{"compound": "tetragonal ordered Ge₀.₂₅Si₀.₇₅O₂", "space_group": "P-4", "system": "Sb substituting for Si (site 2 of 2), 1 in 6", "method": "PBE", "remark": "doubtful: it includes the strain energy of another functional's geometry", "substitution energy E_sub [eV]": 6.40}
{"compound": "cubic Cs₂SiF₆", "space_group": "Fm-3m", "system": "Ge substituting for Si, 1 in 4", "method": "PBE", "substitution energy E_sub [eV]": 3.60}
{"compound": "C14 Os₂Sc", "system": "Ti substituting for Sc, 1 in 12", "method": "r2SCAN+SOC", "remark": "doubtful: it includes the strain energy of another functional's geometry", "substitution energy E_sub [eV]": 0.71}
{"compound": "hexagonal LaCl₃", "system": "S substituting for Cl, 1 in 18", "method": "PBE", "substitution energy E_sub [eV]": 2.78}
{"compound": "tetragonal Hf₈N₅", "space_group": "P-4m2", "system": "P substituting for N (site 3 of 4), 1 in 10", "method": "r²SCAN", "substitution energy E_sub [eV]": 3.13}
{"compound": "trirutile-type Ta₂MgO₆", "system": "Ir substituting for Ta, 1 in 8", "method": "PBEsol", "substitution energy E_sub [eV]": 8.48}
{"compound": "triclinic Al₃Ga₃As₂Sb₄", "space_group": "P1", "system": "Si substituting for Sb (site 2 of 4), 1 in 8", "method": "r²SCAN", "substitution energy E_sub [eV]": 0.98}
{"compound": "alpha-Si₃N₄", "system": "C substituting for N (site 2 of 4), 1 in 16", "method": "revPBE", "remark": "doubtful: it includes the strain energy of another functional's geometry", "substitution energy E_sub [eV]": 3.12}
{"compound": "monoclinic ordered Ta₀.₅Nb₀.₅As₀.₂₅P₀.₇₅", "space_group": "C2", "system": "Ti substituting for Ta (site 2 of 2), 1 in 8", "method": "PBE", "remark": "doubtful: it includes the strain energy of another functional's geometry", "substitution energy E_sub [eV]": -0.22}
{"compound": "trigonal ordered MoS₀.₅Se₀.₅Te", "space_group": "P3m1", "system": "Bi substituting for Mo (next to 6 Te), 1 in 8", "method": "vdW-DF-C09", "remark": "doubtful: it includes the strain energy of another functional's geometry", "substitution energy E_sub [eV]": 3.45}
{"compound": "rhombohedral Hg₂AsI", "space_group": "R3m", "system": "Cl substituting for I, 1 in 7", "method": "PET-MAD-S 1.6 (machine-learned potential)", "substitution energy E_sub [eV]": -0.24}
{"compound": "tetragonal Ni₂LaGe₂", "space_group": "I4/mmm", "system": "Fe substituting for Ni, 1 in 10", "method": "PBEsol", "substitution energy E_sub [eV]": 0.63}